DFT results

| Compound | Symmetry | Theory | Remark | ΔE$_{mix}$ vs. P4/nmm RbLiTe and P4/nmm RbLiSe [meV per atom] |
|---|---|---|---|---|
| Rb$_{4}$Li$_{4}$TeSe$_{3}$ | I4mm, no. 107 | SCAN | doubtful: it includes the strain energy of another functional's geometry | 11.37 |